[r2SCAN on r2SCAN+rVV10 geometries] Al2O3(0001) (α phase, clean surface), C atom (in CHO2; bonded to H and 2 O) of reacted HCOOH (split into CHO2 (on Al) and H (on O)), 0.73 nm⁻² coverage (remark: other products may be lower): C Bader charge (ground state) = 1.68 e
[r2SCAN on r2SCAN+rVV10 geometries] adsorbate-free Ru(0001), C atom (bonded to F and 2 C, and to Ru of the surface; C-F 1.41 Å, C-C 1.44 to 1.47 Å, C-surface Ru 2.14 Å) of intact adsorbed hexafluorobutadiene, 0.99 nm⁻² coverage: C Bader charge (ground state) = 0.39 e, Bader atomic charge q(C) in the core-hole final state, hole charge counted = -0.54 e, change in adsorbate Bader electron population from the ground state to the core-hole state (overestimates electron transfer) = 0.92
[r2SCAN on r2SCAN+rVV10 geometries] non-crystalline Si3N4 functionalized with NH2 at 4.3 groups/nm² and NH at 4.3 groups/nm², C atom (in C6H18HfN3; bonded to 3 H and N; one of 6 alike) of the adsorbed product of the step N-H* + Hf(NMe2)4 → N-Hf(NMe2)3* + HNMe2, 0.86 nm⁻² coverage (remark: one small patch, and a learned potential made the glass; the surface is metastable, as it has a lower form; the product may have lower forms): C Bader charge (ground state) = 0.40 e, Bader atomic charge q(C) in the core-hole final state, hole charge counted = -0.76 e, change in adsorbate Bader electron population from the ground state to the core-hole state (overestimates electron transfer) = 0.15, full span of initial-state C 1s XPS shifts within the set of like atoms (highest − lowest) = 0.35 eV
[r2SCAN on r2SCAN+rVV10 geometries] α-cristobalite SiO2(101) slab with single (Q3) silanols at a coverage of 4.9 nm⁻², C atom (in C12H16HfN; bonded to 3 H and C; one of 2 alike) of the adsorbed product of the step O-Hf(MeCp)2(OMe)* + NH3 → O-Hf(MeCp)2(NH2)* + MeOH (earlier: Hf(MeCp)2Me(OMe) binds at O-H and loses Me as CH4), 0.61 nm⁻² coverage (remark: the product may have lower forms): C Bader charge (ground state) = -0.04 e, Bader atomic charge q(C) in the core-hole final state, hole charge counted = -1.11 e, change in adsorbate Bader electron population from the ground state to the core-hole state (overestimates electron transfer) = 0.07, full span of initial-state C 1s XPS shifts within the set of like atoms (highest − lowest) = 0.15 eV
[r2SCAN on r2SCAN+rVV10 geometries] clean NiSi(010) slab (Miller indices referred to the Pnma cell with b shortest), C atom (bonded to 3 H and C) of intact adsorbed EtOH, 0.89 nm⁻² coverage (remark: the thin slab distorts; the surface is metastable, as it has a lower form; the hole is probably overscreened in this small cell): Bader atomic charge q(C) in the core-hole final state, hole charge counted = -1.12 e, change in adsorbate Bader electron population from the ground state to the core-hole state (overestimates electron transfer) = 0.31
[r2SCAN on r2SCAN+rVV10 geometries] Ir(111)-(2×2) with 0.25 ML of O in fcc sites, C atom (bonded to H and 2 C, and to O of the surface) of intact adsorbed benzene, 0.98 nm⁻² coverage (remark: a bond of the surface opens): C Bader charge (ground state) = 0.63 e, Bader atomic charge q(C) in the core-hole final state, hole charge counted = -0.53 e, change in adsorbate Bader electron population from the ground state to the core-hole state (overestimates electron transfer) = 1.13
[r2SCAN on r2SCAN+rVV10 geometries] adsorbate-free Cu(111), C atom (bonded to 3 H and O; one of 4 alike) of intact adsorbed Hf(OMe)4, 1.14 nm⁻² coverage: C Bader charge (ground state) = 0.50 e, Bader atomic charge q(C) in the core-hole final state, hole charge counted = -0.54 e, change in adsorbate Bader electron population from the ground state to the core-hole state (overestimates electron transfer) = 0.44, full span of initial-state C 1s XPS shifts within the set of like atoms (highest − lowest) = 0.09 eV
[r2SCAN on r2SCAN+rVV10 geometries] bare TiN (100) substrate, C atom (bonded to 2 H and 2 C; one of 2 alike) of intact adsorbed tricarbonyl(1,3-cyclohexadiene)ruthenium, 0.86 nm⁻² coverage: C Bader charge (ground state) = 0.05 e, full span of initial-state C 1s XPS shifts within the set of like atoms (highest − lowest) = 0.19 eV
[r2SCAN on r2SCAN+rVV10 geometries] bare Co(0001), C atom (in C4H9S; bonded to 2 H, C and S) of reacted BuSH (split into C4H9S (on Co) and H (on Co)), coverage 1.19 per nm² (remark: other products may be lower): C Bader charge (ground state) = -0.06 e, Bader atomic charge q(C) in the core-hole final state, hole charge counted = -1.04 e, change in adsorbate Bader electron population from the ground state to the core-hole state (overestimates electron transfer) = 0.67
[r2SCAN] baddeleyite (zirconia), defect pair of substitutional Si on the Zr site and substitutional C on the O site (SiZr–CO), charge -2, on the O site with 4 Zr at 2.15 to 2.27 Å, atom: C with 1 Si at 1.81 Å and 3 Zr at 2.24 to 2.25 Å, part of the defect: net Bader charge on C in the ground state = -2.09 e
[r2SCAN on r2SCAN+rVV10 geometries] gaseous (1,3-cyclohexadiene)(methylcyclopentadienyl)iridium (Ir(MeCp)(chd)), C atom (bonded to H, 2 C and Ir; C-C 1.44 to 1.52 Å, C-Ir 2.13 Å; one of 2 alike), isolated gas-phase molecule: C Bader charge (ground state) = -0.08 e, Bader atomic charge q(C) in the core-hole final state, hole charge counted = -1.06 e
[r2SCAN on r2SCAN+rVV10 geometries] bare RuAl (110) substrate, C atom (bonded to 3 H and In, and to Ru of the surface; one of 2 alike) of intact adsorbed InMe3, 1.00 nm⁻² coverage (remark: at best metastable, as a reacted form is lower): C Bader charge (ground state) = -0.44 e, Bader atomic charge q(C) in the core-hole final state, hole charge counted = -1.21 e, change in adsorbate Bader electron population from the ground state to the core-hole state (overestimates electron transfer) = 0.58
[r2SCAN on r2SCAN+rVV10 geometries] hydroxylated monoclinic HfO2(-111), with 2.3 terminal OH and 2.3 bridging OH per nm², C atom (bonded to 2 H, N and C) of intact adsorbed BuNH2, coverage 0.76 per nm²: C Bader charge (ground state) = 0.31 e, Bader atomic charge q(C) in the core-hole final state, hole charge counted = -0.74 e, change in adsorbate Bader electron population from the ground state to the core-hole state (overestimates electron transfer) = 0.13
[r2SCAN on r2SCAN+rVV10 geometries] adsorbate-free Mo(110), C atom (in C6H13S; bonded to 3 H and C) of reacted HexSH (split into C6H13S (on Mo) and H (on Mo)), 0.89 nm⁻² coverage (remark: other products may be lower): C Bader charge (ground state) = -0.01 e, Bader atomic charge q(C) in the core-hole final state, hole charge counted = -1.11 e, change in adsorbate Bader electron population from the ground state to the core-hole state (overestimates electron transfer) = 0.37
[r2SCAN on r2SCAN+rVV10 geometries] hydrogen-passivated Si(100)-2×1 surface with a single H on every dimer atom, C atom (in C10H24MoN3; bonded to 3 H and C; one of 6 alike) of the adsorbed product of the step Si-H* + Mo(NtBu)2(NMe2)2 → Si-Mo(NtBu)2(NMe2)* + HNMe2, 0.85 nm⁻² coverage (remark: the product may have lower forms): C Bader charge (ground state) = 0.01 e, Bader atomic charge q(C) in the core-hole final state, hole charge counted = -1.08 e, change in adsorbate Bader electron population from the ground state to the core-hole state (overestimates electron transfer) = 0.16, full span of initial-state C 1s XPS shifts within the set of like atoms (highest − lowest) = 0.30 eV
[r2SCAN on r2SCAN+rVV10 geometries] gaseous bis(1-dimethylamino-2-propoxo)nickel (Ni(dmap)2), C atom (bonded to 2 H, N and C; one of 2 alike), isolated gas-phase molecule: C Bader charge (ground state) = 0.28 e, Bader atomic charge q(C) in the core-hole final state, hole charge counted = -0.76 e
[r2SCAN on r2SCAN+rVV10 geometries] adsorbate-free W(110), C atom (bonded to 3 H and Si; one of 3 alike) of intact adsorbed SiMe3(NMe2), 0.88 nm⁻² coverage: C Bader charge (ground state) = -0.66 e
[r2SCAN on r2SCAN+rVV10 geometries] bare MgO (100) substrate, C atom (in C3H9Si; bonded to 3 H and Si; one of 3 alike) of reacted SiMe3Cl (split into C3H9Si (on O) and Cl (on Mg)), 0.71 nm⁻² coverage (remark: other products may be lower): C Bader charge (ground state) = -0.78 e, Bader atomic charge q(C) in the core-hole final state, hole charge counted = -1.45 e, change in adsorbate Bader electron population from the ground state to the core-hole state (overestimates electron transfer) = 0.11, full span of initial-state C 1s XPS shifts within the set of like atoms (highest − lowest) = 0.32 eV
[r2SCAN] nickel monoaluminide (Pm-3m, #221), interstitial C atom (C_{i}), ground-state configuration, C adjacent to 2 Ni and 4 Al: partial charge on carbon from Bader analysis = -2.29 e, volume of the C atom's Bader basin = 13.0 Å^3
[r2SCAN on r2SCAN+rVV10 geometries] adsorbate-free CoSi2(111) cut to expose an intact Si-Co-Si sandwich layer, C atom (bonded to 3 F and C; 2.7 Å above the adsorbate-free surface's top heavy atom) of intact adsorbed hexafluoroacetylacetone (enol), 0.91 nm⁻² coverage: C Bader charge (ground state) = 1.85 e, Bader atomic charge q(C) in the core-hole final state, hole charge counted = 0.85 e, change in adsorbate Bader electron population from the ground state to the core-hole state (overestimates electron transfer) = 0.61
[r2SCAN] beta-Ga2O3 (C2/m), C on O's site next to interstitial H, charge +3, on the O site with 3 Ga at 1.84 to 1.94 Å, atom: C with 1 H at 1.09 Å, 2 O at 1.46 Å and 1 Ga at 2.00 Å, part of the defect: net Bader charge on C in the ground state = 0.54 e
[r2SCAN on r2SCAN+rVV10 geometries] Si0.5Ge0.5(100)-(2×1):H with one H per dimer atom, C atom (in C7H7O; bonded to 3 C) of reacted benzaldehyde (turned into C7H7O (with H from the slab, on Si)), 0.82 nm⁻² coverage (remark: one random arrangement of the alloy; other products may be lower): C Bader charge (ground state) = -0.04 e, Bader atomic charge q(C) in the core-hole final state, hole charge counted = -1.23 e, change in adsorbate Bader electron population from the ground state to the core-hole state (overestimates electron transfer) = 0.11
[r2SCAN on r2SCAN+rVV10 geometries] bare Rh(111), C atom (in CH3; bonded to 3 H, and to 3 Rh of the surface) of reacted AlMe2(OiPr) (split into C4H10AlO (on Rh) and CH3 (on Rh)), coverage 1.01 per nm² (remark: other products may be lower): C Bader charge (ground state) = -0.38 e, Bader atomic charge q(C) in the core-hole final state, hole charge counted = -1.16 e, change in adsorbate Bader electron population from the ground state to the core-hole state (overestimates electron transfer) = 0.74
[r2SCAN on r2SCAN+rVV10 geometries] bare AlN (10-10) substrate, C atom (bonded to 3 H and Al, and to Al of the surface) of intact adsorbed AlMe3, 1.08 nm⁻² coverage (remark: at best metastable, as a reacted form is lower): C Bader charge (ground state) = -0.92 e, Bader atomic charge q(C) in the core-hole final state, hole charge counted = -1.46 e, change in adsorbate Bader electron population from the ground state to the core-hole state (overestimates electron transfer) = 0.16
[r2SCAN on r2SCAN+rVV10 geometries] gaseous 3-hexyne, C atom (bonded to 2 C; one of 2 alike), isolated gas-phase molecule: C Bader charge (ground state) = -0.60 e, Bader atomic charge q(C) in the core-hole final state, hole charge counted = -1.28 e
[r2SCAN] additional C atom in a-Ta2N, in one cell, at the highest saddle of the easiest endless path, with nearby atoms Ta 2.00, Ta 2.03, Ta 2.18, Ta 2.42 Å away (remark: a learned potential made the glass): C net atomic charge (Bader partitioning) = -1.59 e, approximate partial molar volume of carbon (per atom) = 3.2 Å^3, maximum host-atom displacement d_max (found for tantalum) = 0.77 angstrom